First-principles data

DD-PBE0 on HSE06 geometries run on wurtzite AlN [P63mc], Zr on Al's site next to a vacancy of Al, charge 0, spin 1, about Cs symmetry, nucleus: N with 4 Al at 1.88 to 1.90 Å, 2.91 Å from the atom with the most spin, mean of 2 alike finished: ¹⁴N isotropic hyperfine coupling constant = 1.86 MHz, ¹⁴N anisotropic hyperfine constant b (A∥ = a + 2b) = 0.98 MHz, ¹⁴N nuclear quadrupole coupling constant = -0.06 MHz, atomic spin population (Voronoi partitioning) = 0.033 electrons
r2SCAN on HSE06 geometries run on zinc-blende BN, magnesium-carbon pair (MgB–CN), charge -1, spin 1/2, about C3v symmetry, nucleus: N with 3 B at 1.50 Å and 1 Mg at 1.83 Å, 3.04 Å from the atom with the most spin, mean of 3 alike (remark: in a test radical the isotropic part was over 25% off the all-electron value) finished: ¹⁴N isotropic hyperfine coupling constant = 2.18 MHz, ¹⁴N anisotropic hyperfine constant b (A∥ = a + 2b) = 0.99 MHz
DD-PBE0 on HSE06 geometries run on wurtzite GaN [P6₃mc], silicon-manganese pair (SiGa–MnGa), charge +1, spin 2, about Cs symmetry, nucleus: N with 1 Mn at 1.94 Å and 3 Ga at 1.95 to 1.98 Å, 1.94 Å from the atom with the most spin finished: ¹⁴N isotropic hyperfine coupling constant = -1.86 MHz, ¹⁴N anisotropic hyperfine constant b (A∥ = a + 2b) = -1.25 MHz, ¹⁴N nuclear quadrupole coupling constant = 0.78 MHz, atomic spin population (Voronoi partitioning) = -0.032 electrons